tetragonal Ru2Al3 (I4/mmm), substitutional copper on the ruthenium site (CuRu) by RPBE on r2SCAN geometries (remark: not checked against measurements) => solution energy of Cu relative to bulk Cu and bulk Ru 1.12 eV
hexagonal Zr (P6_3/mmc), fluorine in an interstitial position (F_i), energetically favored site, fluorine surrounded by 6 Zr, supplied by HF decomposition giving off H2 by RPBE on rescaled r2SCAN geometries (remark: not checked against measurements) => solution energy E_sol excluding zero-point energy -0.61 eV, zero-point-corrected dissolution energy (zero-point term from r²SCAN) -0.66 eV
NbSi2 (P6222), Fe on Nb's site by PBEsol on r2SCAN geometries (remark: not checked against measurements) => solution energy of Fe relative to bulk Fe and bulk Nb 1.78 eV
interstitial P in amorphous Ru50Ta50, starting positions at the largest voids, after relaxation, mean over sites by r²SCAN (remark: not checked against measurements; a learned potential made the glass) => solution energy relative to bulk P -1.73 eV, E_sol at the saddle point of the easiest hop, referenced to bulk P -0.59 eV
hexagonal ZrB2 (P6/mmm), tin in an interstitial position (Sn_i) by optB86b-vdW on r2SCAN geometries (remark: not checked against measurements; may not be converged with the cell's size; it pushes an atom of B off its site) => solution energy of Sn relative to bulk Sn 11.75 eV
trigonal V2N (P-31m), substitutional lithium on the vanadium site (Li_V), element-rich limits at μ_i = μ_i(pure element) or where a vacancy formation energy reaches zero, other compounds neglected by optB86b-vdW on r2SCAN geometries (remark: not checked against measurements) => solution energy of Li under V-rich conditions, relative to bulk Li 1.26 eV, solution energy of Li under N-rich conditions, relative to bulk Li -0.38 eV
hexagonal TaN (P-6m2), substitutional rhenium on the tantalum site (ReTa), element-rich limits at μ_i = μ_i(pure element) or where a vacancy formation energy reaches zero, other compounds neglected by RPBE on r2SCAN geometries (remark: not checked against measurements) => solution energy of Re under Ta-rich conditions, relative to bulk Re 3.23 eV, solution energy of Re under N-rich conditions, relative to bulk Re 1.34 eV
an extra Sn atom in amorphous SiOCN with 11% H, charge +2, Fermi level at mid-gap, mean over cells' lowest sites by r2SCAN+rVV10 on r2SCAN geometries (remark: not checked against measurements; the glass is a bond-switching model) => solution energy relative to bulk Sn 3.10 eV, solution energy referenced to the isolated Sn atom -0.29 eV
interstitial Ta in amorphous W4N, starting positions at the largest voids, after relaxation, mean over sites by PBEsol on r2SCAN geometries (remark: not checked against measurements; a learned potential made the glass) => solution energy relative to bulk Ta 0.20 eV
interstitial Mo in amorphous Na2Si2O5, charge +3, Fermi level at the gap centre, ⟨lowest-energy site⟩ averaged over the simulation cells by r2SCAN+rVV10 on r2SCAN geometries (remark: not checked against measurements; a learned potential made the glass) => solution energy relative to bulk Mo 2.42 eV, solution energy referenced to the isolated Mo atom -3.57 eV
orthorhombic Ni2Si (Pnma), manganese in an interstitial position (Mn_i) by PBEsol on r2SCAN geometries (remark: not checked against measurements; it pushes an atom of Ni off its site) => solution energy of Mn relative to bulk Mn 3.71 eV
extra Ni atom in densified amorphous SiO2, charge +2, Fermi level at the gap centre, ⟨lowest-energy site⟩ averaged over the simulation cells by r²SCAN (remark: not checked against measurements; the glass is a bond-switching model) => solution energy relative to bulk Ni 3.62 eV, solution energy referenced to the isolated Ni atom -0.98 eV
V2AlC (P63/mmc), interstitial Pt by r²SCAN (remark: not checked against measurements) => solution energy of Pt relative to bulk Pt 1.66 eV
orthorhombic TiSi (Pnma), palladium in an interstitial position (Pd_i) by RPBE on r2SCAN geometries (remark: not checked against measurements) => solution energy of Pd relative to bulk Pd 2.94 eV
MoN (Pnma), Au on Mo's site by RPBE on r2SCAN geometries (remark: not checked against measurements; the perfect host can distort, which makes this less sure) => solution energy of Au relative to bulk Au and bulk Mo 4.60 eV
cubic OsAl (Pm-3m), substitutional platinum on the aluminum site (PtAl) by r²SCAN (remark: not checked against measurements) => solution energy of Pt relative to bulk Pt and bulk Al 1.86 eV